DFT results

* HfSSe (No. 186): revPBE0 theoretical band gap 2.21 eV
* SrAl2HfO6 (R32): GW (G0W0 from PBEsol) theoretical band gap 5.49 eV
* Ru4IrCo (No. 156): r2SCAN theoretical band gap 0.00 eV
* GeBiSbTe4 (No. 8), (100)-plane biaxial strain: -1.2%: HSE06 theoretical band gap 0.51 eV [lab value: unstrained GeBiSbTe4 (trigonal, R-3m): band gap = 0.2 eV]